DFT results

A Cu-for-Ag substitution (5-fold site) in Ag6SiSO8 in I41/amd, tetragonal (sublattice concentration 1/12) was studied in HSE06 (remark: doubtful), where its calculated largest gap near EF equals 1.089 eV.

Within LDA, a Bi-for-Ge substitution in double perovskite MgLa2GeO6 (sublattice concentration 1/7) is found to have a calculated largest gap near EF of 2.116 eV and a calculated energy gap between occupied and unoccupied states of 0.219 eV.

Within AM05, a neutral Cs vacancy in CsSnF3 in Pnma (40-atom cell) is found to have a calculated largest gap near EF of 3.387 eV and a calculated energy gap between occupied and unoccupied states of 0.000 eV.

Experimentally, undoped MgSiO3 (enstatite, Pbca) has a band gap of 8.8 eV (300 K, normal-incidence specular reflectance). Within HSE06, Hf substituting for Mg in bridgmanite (MgSiO3) in Pnma (1 in 8) (remark: doubtful: the moment doesn't fit the electron count, so bands are partly filled on this k-mesh) is found to have a calculated largest gap near EF of 6.179 eV, a calculated energy gap between occupied and unoccupied states of 0.000 eV, a total magnetization of the cell of 1.25 μ_B and a maximum local spin moment of 0.731 μ_B.